First-principles data

| formula | expt. | theory | remark | result |
|---|---|---|---|---|
| AgInO2(01-12) (R-3m)/GeS(100) (Pnma) interface | - | r2SCAN+rVV10 with HSE06 band edges | - | barrier height for holes going from the film to the substrate -1.23 eV; barrier height for electrons going from the substrate to the film -1.31 eV |
| Pm-3m Ca3SnO(110) on F-43m ZnS(110) | - | r2SCAN+rVV10 with HSE06 band edges | - | barrier height for holes going from the film to the substrate 2.46 eV; barrier height for electrons going from the substrate to the film -0.70 eV |
| GaAs(110) (F-43m)/Ge(110) (Fd-3m) interface, lattice match 2 | the interface of GaAs with Ge: conduction band offset = 0.15 eV (in size, single crystal, approximate, non-degenerate Ge on non-degenerate GaAs, from heterojunction electrical characteristics); the interface of Ge with GaAs: valence band offset = 0.55 eV (in size, (001) face, Ga-terminated interface) | r2SCAN+rVV10 with dielectric-dependent hybrid r2SCAN band edges | this method missed its lab check | barrier height for holes going from the film to the substrate -0.65 eV; barrier height for electrons going from the substrate to the film 0.09 eV |
| P-4m2 InGaP2(112) [zincblende (110)] on P-4m2 AlGaAs2(100) [zincblende (110)], fit 3 | - | r2SCAN+rVV10 with HSE06 band edges | not checked against measurements | barrier height for holes going from the film to the substrate -0.13 eV; barrier height for electrons going from the substrate to the film -0.10 eV |
| AgAlTe2(101) (I-42d)/ZnSnSb2(101) (I-42d) interface, lattice match 2 | - | r2SCAN+rVV10 with dielectric-dependent hybrid r2SCAN band edges | this method missed its lab check | barrier height for holes going from the film to the substrate -0.74 eV; barrier height for electrons going from the substrate to the film 1.23 eV |
| P-3m1 ZrS2(0001) on R-3m Ca2Pt3O8(0001) | - | r2SCAN+rVV10 with HSE06 band edges | - | barrier height for holes going from the film to the substrate -0.15 eV; barrier height for electrons going from the substrate to the film -1.44 eV |
| AlP(110) (F-43m)/Ba2MgWO6(110) (Fm-3m) interface | - | r2SCAN+rVV10 with HSE06 band edges | - | barrier height for holes going from the film to the substrate 2.23 eV; barrier height for electrons going from the substrate to the film 0.21 eV |
| P-3m1 CaCd2P2(0001) on R-3 BaSnF6(11-20) | - | r2SCAN+rVV10 with HSE06 band edges | - | barrier height for holes going from the film to the substrate 6.96 eV; barrier height for electrons going from the substrate to the film 0.83 eV |
| CuAlS2(110) (I-42d)/SrSe(100) (Fm-3m) interface | - | r2SCAN+rVV10 with HSE06 band edges | - | barrier height for holes going from the film to the substrate 0.20 eV; barrier height for electrons going from the substrate to the film 0.39 eV |
| PbSe(111) (Fm-3m)/WS2(0001) (P63/mmc) interface | - | r2SCAN+rVV10 with HSE06 band edges | - | barrier height for holes going from the film to the substrate 1.02 eV |
| GaSb(110) (F-43m)/Ca2Nb2O7(110) (Fd-3m) interface | - | r2SCAN+rVV10 with HSE06 band edges | - | barrier height for holes going from the film to the substrate 2.84 eV; barrier height for electrons going from the substrate to the film 0.53 eV |
| InP(110) (F-43m)/Al2O3(100) (C2/m) interface | - | r2SCAN+rVV10 with HSE06 band edges | - | barrier height for holes going from the film to the substrate 2.29 eV; barrier height for electrons going from the substrate to the film -2.96 eV |